| Formula | Space group | Case | Functional | Remark | Result |
|---|---|---|---|---|---|
| MoPd12Au3 | P4/mmm | Li-for-Au substitution (site 2 of 2), 1/6 substitution | DFT (r2SCAN) | - | density of states within about 0.4 eV of the Fermi level 0.965 states/eV per atom |
| W3ReSSe7 | Pm | N-for-Se substitution (site 5 of 7), x_N = 7.14% | rVV10 | - | density of states within about 0.4 eV of the Fermi level 0.227 states/eV per atom; largest spin moment on one atom 0.000 μB |
| MnIrCoPb | Imm2 | - | HSE12s | - | density of states within about 0.4 eV of the Fermi level 0.356 states/eV per atom; spin polarisation near the Fermi level -5.39 %; largest spin moment on one atom 4.408 μB |
| Zr2V3Ir | R-3m | Mo-for-vanadium substitution, 1/12 substitution | hybrid DFT (HSE06) | doubtful: the average over energy may be far from the value at the Fermi level itself, and can even change the other way | density of states within about 0.4 eV of the Fermi level 0.470 states/eV per atom |
| Pd2P | P31m | Cu substituting for Pd (11-fold site), 1 in 18 | DFT-PBEsol | - | density of states within about 0.4 eV of the Fermi level 0.514 states/eV per atom |
| ScHf2Al9 | P4/mmm | neutral Al-site vacancy (site 4 of 4), calculated in a cell of 24 atoms | MVS | - | density of states within about 0.4 eV of the Fermi level 0.294 states/eV per atom |
| Co5Ga3Sn2 | P21/m | neutral Sn interstitial, calculated in a cell of 40 atoms | DFT-PBEsol | doubtful: it relaxed to a cell whose proportions differ from the given one's by over 8% | density of states within about 0.4 eV of the Fermi level 0.964 states/eV per atom |
| Zr2NiAl8 | P4/mmm | neutral Al-on-Zr antisite, 33-atom cell | DFT (LDA) | - | density of states within about 0.4 eV of the Fermi level 0.363 states/eV per atom |
| Ge4C | P-1 | - | r²SCAN+D3(BJ) | - | density of states within about 0.4 eV of the Fermi level 0.053 states/eV per atom |
| Ca5Pb3 | P63/mcm | - | hybrid DFT (HSE06) | - | density of states within about 0.4 eV of the Fermi level 0.503 states/eV per atom |
| fcc Al | - | neutral O interstitial, calculated in a cell of 27 atoms | r²SCAN+rVV10 | doubtful: the k-mesh, or the interpolation on it, may be too coarse | density of states within about 0.4 eV of the Fermi level 0.345 states/eV per atom |
| BaAg3Sb2 | P-1 | neutral Ag vacancy (next to 7 Ag and 3 Sb), 24-atom cell | DFT (r2SCAN) | - | density of states within about 0.4 eV of the Fermi level 0.214 states/eV per atom |